According to r2SCAN+rVV10, orthorhombic Mo2C8O2NCl4 (space group No. 65) has an E_f of -0.67 eV atom⁻¹. According to r2SCAN, Li8Cr3Si6F6 (space group I4/mmm) has a theoretical density of 3.43 g/cm³, an E_compound − E_competing phases of 72 meV per atom, a cohesive energy of the solid of 4.16 eV atom⁻¹ and a DOS at E_F of 0.11 per eV per atom. According to r2SCAN, NaPd3Hg5 (space group Amm2) has a total magnetic moment per atom of 0.00 μ_B/atom. At the r2SCAN+rVV10 level, the (111) surface of CsNaY2In(O2)F9 (space group Amm2) shows a γ_surf of 0.73 J m⁻². At the r2SCANh level, trigonal ZnTiMoO6 (space group No. 143) shows a mean atomic volume of 10.9 Å3/atom. At the HSE06 level, CuHg2AlS4 (space group I-4) shows a calculated electronic band gap of 1.34 eV. According to r2SCAN, Ca9Sn3O2 (space group P-3m1) has a r2SCAN-BTE κ_l ∥ a at 300 K of 4.35 W/mK, a lattice thermal cond. κ_latt ∥ b (T = 300 K, r2SCAN, Boltzmann eq.) of 4.35 W/mK, a c-axis lattice thermal conductivity at 300 K from the Boltzmann transport equation with r2SCAN of 4.00 W/mK, a Λ_50 at 300 K (phonon BTE, r2SCAN) of 14.0 nm, a r2SCAN-BTE orientationally averaged lattice thermal conductivity at 300 K in the isotopically pure limit of 4.30 W/mK and a four-phonon contribution to the total scattering rate of heat-carrying phonons at 300 K (BTE, r2SCAN) of 12.3 %. According to r2SCAN with the coupling to phonons, tetragonal Nd2Zn5Ge3 (space group No. 99) has a Sommerfeld constant γ from r2SCAN of 15.47 mJ/(mol K²). According to Boltzmann equation in r2SCAN, with Rb's mass set to 204.4, monoclinic Rb5AlO4 (space group No. 14) (temperature: 300, mass of: Rb, mass: 204.4) has a coherence fraction κ_C/(κ_P + κ_C) at 300 K from r2SCAN BTE calculations with one element's mass modified of 44.18 %, a relative weight of four-phonon processes in the scattering of heat-conducting phonons at 300 K after changing the mass of one atomic species (r2SCAN Boltzmann transport) of 15.0 %, a mean free path above which phonons carry half of the heat at 300 K (Boltzmann transport equation, r²SCAN, altered mass for one element) of 4.0 nm, a lattice thermal conductivity along the a axis at 300 K from the Boltzmann transport equation in r2SCAN with the atomic mass of one element changed of 0.42 W/mK, a b-axis lattice thermal conductivity at 300 K (BTE, r2SCAN) with the atomic mass of one element changed of 0.45 W/mK and a lattice thermal conductivity along the c axis at 300 K (BTE, r2SCAN, one element's mass modified) of 0.43 W/mK. At the r2SCAN+U level, rhombohedral Ni5Pd3O12 (space group No. 146) shows a theoretical density of 6.68 g/cm³ and an E_compound − E_competing phases of 17 meV per atom. According to r2SCAN, the (10-11) surface of Ti3N (space group P6322) has a γ_surf of 2.56 J m⁻². According to r2SCAN+rVV10, orthorhombic Ag2Al (space group No. 63) has a total magnetic moment per atom of 0.00 μ_B/atom.